Q: What does PET-OMAD-S (machine-learned potential) give for tetragonal ZnCu2AsS4 (space group I-42m, No. 121)?
A: The energy of formation is -0.31 eV per atom.

Task: estimate the hybrid DFT (HSE06) result for hexagonal Laves phase MoBe2.
Answer: calculated band gap 0.00 eV

Task: estimate the DFT (PBEsol) result for tetragonal Ti2Hf2AsSb (space group I4mm, No. 107).
Answer: volume 18.2 Å³ per atom

Q: What does MGGAC give for wurtzite aluminium nitride (space group P63mc, No. 186) (uniaxially strained by -1% along [0001])?
A: The calculated smallest direct gap is 5.439 eV.
In the lab, unstrained AlN (P63mc) shows a band gap of 6.28 eV.